Computed values

Calculations on a defect pair of substitutional Te and substitutional Au in Si-I (charge +1, spin 1, about C3v symmetry, nucleus: Si with 4 Si at 2.34 to 2.36 Å, 3.86 Å from the atom with the most spin, mean of 6 alike) with PBEsol on HSE06 geometries (remark: the ground state is unsure; the isotropic part lacks core polarization) yield an isotropic HFCC of ²⁹Si of -6.64 MHz and a silicon-29 dipolar hyperfine coupling constant (A∥ − A_iso)/2 of -1.98 MHz. Calculations on a defect pair of Cl incorporated on the C sublattice and antisite C on the Si sublattice in 4H-SiC (4H polytype, charge +2, spin 1/2, on the hexagonal site of Si and the quasi-cubic site of C, about Cs symmetry, nucleus: Si with 4 C at 1.87 to 1.92 Å, 2.8 Å from the atom with the most spin, mean of 2 alike) with PBEsol on HSE06 geometries (remark: the isotropic part lacks core polarization) yield an isotropic HFCC of ²⁹Si of -14.7 MHz and a silicon-29 dipolar hyperfine coupling constant (A∥ − A_iso)/2 of -1.41 MHz.